[r²SCAN] Ga4SnS4 in Pa-3, (111) surface: ionization potential (IP) = 6.05 eV
[r²SCAN] ZnGaON in P3m1, #156, (11-20) facet: ionization potential (IP) = 5.89 eV
[r²SCAN] TlCo2Te2 in Cmmm, #65, (0 1 0) facet: ionization potential (IP) = 3.32 eV
[r²SCAN] CaBi2O4 in C2/c, #15, (1 0 -1) facet: ionization potential (IP) = 5.18 eV
[r²SCAN] Rb2Sn2O3 in I213, #199, (1 0 0) facet: ionization potential (IP) = 1.78 eV
[r²SCAN+rVV10] GeIrSe in Pca21, #29, (0 1 0) facet: ionization potential (IP) = 4.98 eV
[r²SCAN] SrLa2O4 in Pnma, #62, (0 0 1) facet: ionization potential (IP) = 5.32 eV
[r²SCAN] Ca2MoO5 in C2, #5, (0 0 1) facet: ionization potential (IP) = 5.46 eV
[r²SCAN+rVV10] PbSn2Po2Te in I4/mmm, #139, (0 0 1) facet: ionization potential (IP) = 4.24 eV
[r²SCAN+rVV10] chalcopyrite BeSiN2, (1 1 0) facet: ionization potential (IP) = 6.40 eV
[r²SCAN] nitratine (NaNO3) in R-3c, #167, (10-14) facet: ionization potential (IP) = 6.78 eV
[r²SCAN+rVV10] Tl2PdAs4Se6S2 in P-1, #2, (0 0 1) facet: ionization potential (IP) = 5.30 eV
[r²SCAN] BN in F-43m, (110) surface: ionization potential (IP) = 6.08 eV
[r²SCAN] ordered CdTe0.5S0.5 in R3m, #160, (11-20) facet: ionization potential (IP) = 5.52 eV
[r²SCAN+rVV10] ordered In0.2Al0.8N in Cmc21, #36, (0 1 0) facet: ionization potential (IP) = 5.54 eV
[r²SCAN] Ca6FeN5 in C2, #5, (1 0 0) facet: ionization potential (IP) = 2.85 eV
[r²SCAN+rVV10] ZnAlNOF6 in C2/m, #12, (0 0 1) facet: ionization potential (IP) = 7.62 eV
[r²SCAN+rVV10] NiPtS2Br2 in P-3m1, #164, (0001) facet: ionization potential (IP) = 5.69 eV
[r²SCAN] Cs2WO3(TeO3) in Pnma, #62, (0 0 1) facet: ionization potential (IP) = 5.69 eV
[r²SCAN] KNbN2 in I-42d, #122, (1 0 1) facet: ionization potential (IP) = 3.06 eV
[r²SCAN] Ba2BiNbO6 in R-3, #148, (11-20) facet: ionization potential (IP) = 5.64 eV
[r²SCAN+rVV10] Cs2CdGeTe4 in Fddd, (011) surface: ionization potential (IP) = 4.33 eV
[r²SCAN+rVV10] KBaBi in Pnma, #62, (2 1 0) facet: ionization potential (IP) = 3.23 eV
[r²SCAN] Ag2Be17S18 in P-421m, #113, (0 0 1) facet: ionization potential (IP) = 2.87 eV